formula & system & theory & remark & average length of the stretching bonds [angstrom] & longitudinal interatomic force constant (Cartesian IFC) of the bond [eV/Å²] \\
\hline
α-cristobalite SiO2(101) with 4.9 single silanols per nm² & band of the O-H stretch of OH bonded to Si (2 modes per cell) at the reacting site before the step O-SiMe3* + [AlMe2(OiPr)]2 → O-Al2Me3(OiPr)2* + SiMe4 (earlier: SiMe3(NMe2) binds at O-H and loses NMe2 as HNMe2), 1.6 nm² cell & r2SCAN+rVV10 & - & 0.963 & 49.0 \\
β-Si3N4(0001) with 6.0 NH2 and 6.0 NH per nm² & band of the C-H stretch of CH bonded to two C and Ru (the lower in wavenumber of 2 such; 2 modes per cell) at the reacting site after the step Ru(chd)(CO)3 → Ru(chd)(CO)2* + CO (chd = 1,3-cyclohexadiene), 1.5 nm² cell & r2SCAN+rVV10 & the product may have lower forms & 1.089 & 31.1 \\